With transition-state theory on HSE06-D3(BJ)//r²SCAN+rVV10 with a ωB97M-V cluster correction, we obtain for the etch step (*Ge)Ge(OH)3 + H2O(g) + NH3(g) → *GeH + Ge(OH)4(g) + NH3(g) (H2O breaking the last Ge-Ge back bond, with NH3 as the proton's relay; once the site has reacted with 2 H2O) on H-terminated Ge(100)-(2×1) (one H per dimer atom) (1.28 nm² surface cell) (remark: r2SCAN+rVV10 missed its lab check on barriers; the products lie above the transition state) a log10 of the rate constant of crossing the barrier in s⁻¹ (from the adsorbed state, 25 °C) of -2.0, a log10 of the rate constant of crossing the barrier in s⁻¹ (from the adsorbed state, 250 °C) of 4.9 and a log10 of the rate constant of crossing the barrier in s⁻¹ (from the adsorbed state, 600 °C) of 8.6.

With PBEsol ΔSCF on r²SCAN+rVV10 geometries, we obtain for a C atom (in C6H5CoO; bonded to H, 2 C and Co; one of 3 alike) of the adsorbed product of the step CoCp(CO)2 → Co(C5H5)(CO)* + CO* on bare (110)-oriented copper surface (adsorbed at an areal density of 0.93/nm²) (remark: its lab check passed, but had no case like this; the product may have lower forms) a core-level C 1s binding energy (from the Fermi level, calibrated to one measured line) of 284.63 eV.